Relaxed structures from a DFT study of an O vacancy in a stack of amorphous SiO2 between TaN(001) electrodes with 4.0 more O per nm²

They can include metastable forms and reference structures, such as a clean host or a free molecule. Learned potentials proposed many of the starting structures, and made any amorphous part.

A periodic cell (N65O103Si47Ta65), relaxed in r2SCAN:
280
Lattice="11.2093 0 0 0 11.2093 0 0.1542 0.5646 28.8184" pbc="T T T"
N 8.607 2.384 0.049
Ta 10.759 2.956 0.019
Ta 9.899 7.295 0.027
N 0.872 7.641 0.019
N 11.199 0.771 0.097
N 1.699 3.265 0.057
N 5.991 4.201 0.067
N 10.27 5.084 0.131
N 3.359 5.983 0.088
N 7.693 6.829 0.095
Ta 7.213 8.968 0.108
Ta 9.087 0.217 0.226
Ta 2.22 1.062 0.195
N 8.171 4.716 1.618
Ta 5.177 8.616 2.028
Ta 2.594 10.278 2.049
Ta 4.154 1.72 2.143
N 6.409 2.03 2.099
N 4.024 3.932 2.101
N 1.112 5.32 2.079
N 5.507 6.39 2.126
Ta 9.538 9.505 2.119
N 10.811 2.886 2.192
Ta 1.879 3.28 2.231
Ta 3.228 5.966 2.231
N 9.903 7.286 2.199
N 3.03 8.127 2.188
Ta 6.769 10.934 2.182
N 8.824 0.468 2.279
Ta 11.039 0.635 2.279
N 1.974 1.136 2.347
Ta 8.552 2.663 2.282
Ta 6.184 4.254 2.29
Ta 10.171 5.035 2.304
Ta 7.742 6.674 2.317
Ta 0.949 7.521 2.252
N 7.422 8.834 2.262
N 0.515 9.739 2.257
N 4.659 10.785 2.283
N 4.428 1.55 4.319
Ta 6.486 2.226 4.276
Ta 10.601 2.974 4.293
Ta 3.784 3.679 4.266
Ta 1.312 5.603 4.262
Ta 5.706 6.361 4.288
Ta 9.818 7.051 4.32
N 5.029 8.429 4.251
N 2.556 10.255 4.317
N 6.915 11.224 4.332
Ta 9.14 0.234 4.435
N 0.07 0.926 4.412
N 1.573 3.423 4.448
Ta 8.165 4.65 4.411
N 3.536 5.874 4.431
N 0.677 7.752 4.409
N 9.394 9.252 4.363
N 8.58 2.417 4.529
Ta 2.894 8.01 4.55
Ta 7.181 8.992 4.479
Ta 0.319 9.918 4.527
Ta 4.766 10.578 4.509
Ta 2.236 1.301 4.577
N 5.935 4.265 4.566
N 7.74 6.833 4.618
N 10.375 5.037 4.67
Ta 4.117 1.68 6.516
N 6.324 1.961 6.485
Ta 5.299 8.646 6.502
Ta 2.443 10.187 6.548
Ta 6.792 10.973 6.522
N 8.893 0.451 6.554
Ta 11.1 0.602 6.566
Ta 1.82 3.23 6.626
N 3.861 3.873 6.557
N 8.185 4.622 6.584
Ta 3.285 6.037 6.61
N 9.986 7.219 6.629
Ta 1.01 7.57 6.57
Ta 9.463 9.498 6.603
N 1.992 1.069 6.733
N 10.764 2.833 6.739
N 1.258 5.402 6.675
N 5.577 6.4 6.684
N 3.166 8.18 6.693
N 7.454 8.802 6.67
N 4.589 10.748 6.676
Ta 8.467 2.555 6.779
Ta 5.972 4.193 6.81
N 0.381 9.644 6.771
Ta 10.397 4.999 6.936
Ta 7.834 6.677 6.868
Ta 6.511 2.236 8.646
N 4.284 1.659 8.66
N 3.407 5.928 8.748
N 5.165 8.541 8.677
N 2.511 10.25 8.73
N 6.818 11.179 8.679
Ta 9.01 0.187 8.754
N 11.171 0.714 8.767
N 1.79 3.331 8.846
Ta 8.283 4.658 8.806
Ta 9.845 7.155 8.783
N 0.875 7.582 8.758
Ta 2.928 8.11 8.823
N 9.457 9.271 8.789
Ta 4.783 10.64 8.809
Ta 2.163 1.238 8.889
N 8.686 2.455 8.922
Ta 4.069 3.852 8.89
Ta 7.275 8.981 8.882
Ta 10.773 2.968 9.042
Ta 5.626 6.361 8.966
Ta 0.374 9.828 8.958
N 6.197 4.324 9.079
Ta 1.179 5.371 9.079
N 7.715 6.833 9.088
N 10.288 5.091 9.282
O 8.736 11.337 10.625
O 3.16 8.316 10.691
O 4.601 10.854 10.713
O 2.43 1.112 10.777
O 4.213 3.696 10.825
O 5.208 6.682 10.84
O 7.052 9.043 10.763
O 0.197 9.515 10.842
O 11.002 2.481 10.989
O 1.484 5.48 11.025
O 9.514 7.692 11.474
Si 3.63 0.512 11.689
Si 4.198 7.613 11.718
O 6.743 3.176 11.761
O 9.151 3.92 11.77
Si 5.121 3.143 12.032
Si 10.484 8.958 12.044
O 7.539 5.756 12.228
Si 8.551 11.238 12.205
Si 10.064 2.665 12.28
Si 6.603 9.212 12.308
O 4.552 1.662 12.373
Si 2.017 5.663 12.548
O 5.069 8.735 12.532
Si 7.778 4.18 12.589
Si 8.475 7.012 12.633
O 9.008 1.478 12.703
O 3.214 6.769 12.679
O 9.597 10.115 12.708
O 7.062 10.741 12.687
O 2.911 10.786 12.803
O 7.517 8.184 13.171
O 5.191 4.12 13.315
O 2.672 4.377 13.284
O 0.106 8.374 13.291
O 0.813 5.952 13.584
O 10.56 3.02 13.813
O 9.473 6.536 13.799
Si 10.986 7.02 14.134
O 8.135 3.926 14.172
Si 3.94 4.439 14.28
Si 2.5 10.745 14.34
O 1.029 11.39 14.814
Si 9.397 3.178 14.965
O 4.429 5.729 15.137
O 2.118 9.333 15.148
O 3.682 11.443 15.217
O 3.721 3.217 15.307
O 8.741 1.817 15.592
O 11.003 7.202 15.731
O 6.141 2.192 15.819
Si 1.048 10.265 16.044
O 10.059 3.909 16.281
Si 4.792 2.819 16.449
Si 7.451 1.551 16.52
O 10.871 9.62 16.563
Si 4.825 5.716 16.723
O 7.145 11.177 16.728
O 8.625 7.92 16.79
Si 10.253 8.108 16.848
Si 3.548 11.441 16.849
O 6.069 6.745 16.994
O 5.251 4.202 17.177
O 2.014 10.955 17.202
O 4.026 1.712 17.356
O 3.394 5.98 17.446
O 4.621 10.401 17.461
Si 10.778 3.656 17.73
O 1.013 4.456 17.744
Si 7.271 7.62 17.691
Si 6.178 10.527 17.878
O 10.874 2.031 18.026
O 7.631 2.225 18.01
O 6.682 9.038 18.161
O 10.731 7.652 18.303
Si 2.292 5.276 18.405
O 9.889 4.199 18.988
O 7.734 6.859 19.035
O 1.915 1.864 19.108
O 1.74 6.539 19.238
O 6.289 11.517 19.159
Si 0.432 1.287 19.262
O 3.118 4.212 19.315
O 0.447 10.882 19.42
Si 7.251 1.592 19.456
Si 0.345 7.238 19.626
Si 2.758 2.829 20.065
O 8.618 1.071 20.171
O 4.033 1.893 20.379
O 6.454 2.617 20.464
Si 9.828 4.841 20.482
O 10.733 6.157 20.461
O 0.599 8.526 20.534
Si 7.865 6.784 20.64
O 11.117 1.708 20.749
O 8.308 5.253 20.906
Si 0.465 10.086 20.855
O 7.715 10.089 21.105
Si 5.244 2.037 21.423
O 1.856 3.254 21.361
O 6.614 7.558 21.431
O 8.941 7.815 21.372
Si 8.836 11.231 21.392
O 10.266 10.49 21.568
O 10.417 3.944 21.682
Si 0.351 2.814 21.848
O 1.736 10.391 21.845
Si 7.691 8.718 21.949
O 6.019 0.838 22.202
O 4.391 2.645 22.696
O 8.539 0.771 22.816
Si 7.072 1.059 23.43
Si 2.34 10.244 23.358
O 7.677 9.237 23.471
O 3.605 11.292 23.504
Si 3.739 1.687 23.869
O 2.873 8.787 23.861
Si 0.689 2.391 24.122
O 7.033 2.547 24.084
O 2.221 1.94 24.266
O 1.066 10.482 24.315
O 6.589 11.309 24.617
O 0.859 3.891 24.715
O 8.615 7.558 24.9
Si 8.417 9.153 24.915
O 10.949 1.352 24.981
O 5.725 4.608 25.025
O 3.95 6.647 24.982
O 5.151 9.055 25.027
O 9.71 10.12 24.972
O 4.649 2.099 25.145
Si 3.743 8.258 25.133
O 10.471 5.749 25.169
Si 5.995 3.019 25.255
Si 11.09 10.946 25.283
Si 5.977 10.27 25.678
Si 0.304 4.776 25.916
Si 4.82 5.629 25.906
Si 9.371 6.617 25.933
O 7.411 9.563 26.202
O 3.122 8.561 26.628
O 6.606 2.752 26.746
O 8.407 5.562 26.695
O 1.273 5.72 26.829
O 0.289 10.645 26.815
O 5.137 11.044 26.787
O 10.847 3.69 26.94
O 3.981 4.625 26.878
O 5.688 6.627 26.866
O 10.061 7.661 26.954
Ta 8.222 4.946 28.483
Ta 3.18 8.74 28.546
N 5.315 8.982 28.578
N 2.658 10.767 28.609
N 4.456 2.132 28.725
Ta 6.532 2.604 28.662
Ta 1.396 6.026 28.732
Ta 5.797 6.961 28.748
N 9.489 9.92 28.703
Ta 0.435 10.343 28.731
Ta 4.881 11.1 28.738
Ta 3.941 4.309 28.787
N 7.035 11.725 28.797

A periodic cell (N65O103Si47Ta65), relaxed in HSE06:
280
Lattice="11.2093 0 0 0 11.2093 0 0.1542 0.5646 28.8184" pbc="T T T"
Ta 10.749 2.957 0.049
Ta 9.883 7.279 0.048
N 0.867 7.63 0.05
N 6.88 11.137 0.048
N 11.189 0.751 0.134
N 8.599 2.365 0.064
N 1.694 3.249 0.081
N 5.985 4.183 0.084
N 10.257 5.072 0.146
N 3.356 5.971 0.109
N 7.685 6.818 0.105
Ta 7.206 8.945 0.128
Ta 9.097 0.194 0.248
Ta 2.215 1.045 0.223
N 8.16 4.713 1.62
Ta 5.158 8.598 2.023
N 6.398 2.022 2.131
N 4.013 3.903 2.11
N 1.101 5.303 2.101
N 5.503 6.372 2.145
Ta 9.542 9.479 2.124
Ta 2.557 10.296 2.081
Ta 4.135 1.687 2.153
N 10.797 2.869 2.207
Ta 1.871 3.257 2.244
Ta 3.221 5.954 2.243
N 9.906 7.26 2.221
N 3.017 8.121 2.2
N 7.407 8.819 2.245
Ta 6.766 10.912 2.246
N 8.82 0.452 2.278
Ta 11.031 0.626 2.3
Ta 8.539 2.656 2.291
Ta 6.184 4.24 2.3
Ta 10.156 5.008 2.315
Ta 7.736 6.661 2.33
Ta 0.963 7.497 2.263
N 0.505 9.73 2.262
N 4.65 10.759 2.276
N 1.958 1.137 2.376
N 4.414 1.547 4.327
Ta 6.484 2.213 4.299
Ta 10.599 2.979 4.297
Ta 3.78 3.669 4.263
Ta 1.317 5.585 4.259
Ta 5.689 6.348 4.291
Ta 9.787 7.041 4.338
N 5.035 8.428 4.256
N 2.536 10.249 4.335
Ta 9.138 0.219 4.404
N 0.051 0.919 4.42
Ta 8.153 4.647 4.436
N 3.53 5.865 4.439
N 0.675 7.729 4.399
N 9.391 9.241 4.368
N 6.912 11.214 4.354
N 8.584 2.403 4.514
N 1.575 3.407 4.454
Ta 7.183 8.978 4.454
Ta 0.302 9.905 4.525
Ta 4.749 10.582 4.512
Ta 2.221 1.29 4.588
N 5.925 4.252 4.553
N 10.375 5.041 4.649
N 7.713 6.823 4.61
Ta 2.905 8.012 4.553
N 8.891 0.415 6.537
Ta 11.126 0.586 6.549
Ta 4.095 1.665 6.512
N 6.3 1.931 6.47
Ta 1.011 7.559 6.549
Ta 5.307 8.64 6.497
Ta 6.746 10.962 6.499
Ta 1.81 3.2 6.622
N 3.858 3.849 6.556
N 8.218 4.599 6.601
Ta 3.282 6.021 6.601
N 9.978 7.189 6.619
N 7.464 8.805 6.636
Ta 9.468 9.491 6.613
Ta 2.437 10.138 6.555
N 2.003 1.033 6.724
Ta 8.443 2.506 6.743
N 10.758 2.819 6.734
N 1.274 5.393 6.663
N 5.572 6.381 6.669
N 3.168 8.149 6.689
N 0.383 9.62 6.745
N 4.561 10.725 6.678
Ta 5.991 4.155 6.788
Ta 10.429 4.983 6.917
Ta 7.812 6.668 6.853
N 4.288 1.649 8.648
Ta 6.518 2.207 8.607
N 6.819 11.142 8.632
N 3.418 5.897 8.726
N 0.877 7.578 8.727
N 5.155 8.533 8.677
N 2.488 10.228 8.71
Ta 9.058 11.37 8.728
N 11.181 0.72 8.751
N 1.775 3.316 8.836
Ta 8.251 4.679 8.772
Ta 9.85 7.142 8.752
Ta 2.93 8.098 8.803
N 9.426 9.242 8.798
Ta 4.771 10.619 8.794
Ta 2.168 1.25 8.857
N 8.672 2.471 8.865
Ta 4.083 3.843 8.874
Ta 5.626 6.392 8.939
Ta 7.264 8.933 8.857
Ta 0.304 9.824 8.935
Ta 10.748 2.979 9.021
N 6.184 4.325 9.044
Ta 1.167 5.355 9.042
N 7.724 6.823 9.088
N 10.264 5.087 9.243
O 8.699 11.365 10.583
O 2.427 1.113 10.745
O 3.161 8.296 10.663
O 7.044 9.039 10.734
O 4.585 10.855 10.686
O 4.233 3.685 10.796
O 5.21 6.679 10.807
O 0.178 9.498 10.817
O 10.965 2.486 10.96
O 1.473 5.477 10.994
O 9.504 7.691 11.486
Si 3.623 0.523 11.662
Si 4.199 7.6 11.691
O 6.745 3.2 11.787
O 9.152 3.936 11.783
Si 5.122 3.15 12.025
Si 10.466 8.965 12.029
Si 8.527 11.25 12.162
O 4.557 1.665 12.34
Si 10.047 2.664 12.267
O 7.538 5.766 12.259
Si 6.595 9.214 12.277
Si 1.998 5.668 12.516
O 5.065 8.724 12.497
Si 7.786 4.193 12.608
O 3.217 6.75 12.643
Si 8.469 7.028 12.647
O 7.044 10.745 12.646
O 8.985 1.483 12.674
O 9.577 10.134 12.659
O 2.909 10.813 12.79
O 7.505 8.202 13.158
O 5.149 4.131 13.299
O 2.63 4.389 13.283
O 0.079 8.412 13.293
O 0.797 5.995 13.541
O 10.555 2.992 13.802
O 9.463 6.568 13.818
Si 10.979 7.051 14.126
O 8.151 3.931 14.185
Si 3.905 4.445 14.269
Si 2.499 10.765 14.326
O 1.035 11.412 14.803
Si 9.407 3.167 14.965
O 4.395 5.731 15.129
O 2.109 9.355 15.126
O 3.684 11.443 15.207
O 3.708 3.219 15.292
O 8.734 1.82 15.596
O 11.009 7.224 15.723
O 6.138 2.207 15.822
Si 1.045 10.283 16.026
O 10.089 3.888 16.274
Si 4.779 2.826 16.433
Si 7.442 1.557 16.52
O 10.866 9.641 16.539
Si 4.815 5.723 16.707
O 7.126 11.186 16.716
O 8.628 7.924 16.785
Si 10.254 8.13 16.835
Si 3.542 11.446 16.836
O 6.069 6.742 16.961
O 5.23 4.209 17.16
O 2.01 10.963 17.186
O 4.016 1.718 17.336
O 3.401 6 17.451
O 4.609 10.412 17.459
Si 10.802 3.659 17.728
O 1.031 4.466 17.741
Si 7.263 7.622 17.667
Si 6.167 10.53 17.864
O 10.897 2.042 18.047
O 7.629 2.213 18.014
O 6.668 9.038 18.124
O 10.735 7.698 18.293
Si 2.295 5.302 18.406
O 9.91 4.213 18.977
O 7.7 6.867 19.02
O 1.924 1.906 19.136
O 1.734 6.572 19.217
O 6.293 11.505 19.154
Si 0.45 1.315 19.292
O 3.11 4.259 19.345
Si 7.253 1.577 19.457
O 0.489 10.914 19.458
Si 0.344 7.27 19.612
Si 2.761 2.874 20.091
O 8.615 1.057 20.174
O 4.039 1.942 20.391
O 10.729 6.185 20.433
O 6.465 2.606 20.465
Si 9.835 4.865 20.463
O 0.605 8.546 20.532
Si 7.851 6.786 20.62
O 11.12 1.739 20.771
O 8.309 5.26 20.875
Si 0.474 10.098 20.877
O 7.711 10.086 21.125
O 8.929 7.813 21.345
Si 5.254 2.047 21.429
O 1.859 3.283 21.388
O 6.614 7.551 21.434
Si 8.831 11.228 21.401
O 10.266 10.498 21.567
O 10.426 3.987 21.674
Si 0.35 2.854 21.861
Si 7.693 8.707 21.949
O 1.728 10.375 21.893
O 6.023 0.843 22.202
O 4.411 2.635 22.714
O 8.531 0.77 22.821
Si 7.066 1.047 23.438
Si 2.353 10.227 23.395
O 7.703 9.203 23.476
O 3.62 11.271 23.525
Si 3.747 1.669 23.87
O 2.888 8.77 23.893
Si 0.693 2.396 24.129
O 7.026 2.519 24.126
O 2.219 1.922 24.203
O 1.103 10.463 24.378
O 6.574 11.274 24.598
O 0.896 3.868 24.775
O 8.663 7.548 24.913
Si 8.448 9.139 24.914
O 10.965 1.339 24.973
O 3.953 6.625 25.015
O 9.734 10.111 24.971
O 5.718 4.579 25.062
O 5.16 9.027 25.061
O 4.633 2.081 25.162
O 10.485 5.718 25.202
Si 3.751 8.236 25.165
Si 5.984 2.991 25.29
Si 11.105 10.94 25.308
Si 5.997 10.245 25.681
Si 4.817 5.605 25.939
Si 0.316 4.754 25.96
Si 9.391 6.599 25.955
O 7.438 9.552 26.188
O 8.414 5.558 26.716
O 3.137 8.54 26.663
O 6.587 2.726 26.785
O 0.271 10.658 26.849
O 5.185 11.027 26.807
O 3.975 4.608 26.913
O 1.27 5.703 26.876
O 5.682 6.597 26.901
O 10.848 3.669 26.974
O 10.072 7.639 26.985
Ta 8.226 4.934 28.497
Ta 3.213 8.727 28.574
N 5.341 8.956 28.571
Ta 6.528 2.606 28.702
N 9.475 9.906 28.714
N 2.681 10.743 28.668
Ta 4.901 11.057 28.748
N 4.451 2.112 28.755
Ta 3.936 4.293 28.812
Ta 1.39 6.016 28.773
Ta 5.788 6.936 28.779
Ta 0.415 10.309 28.762
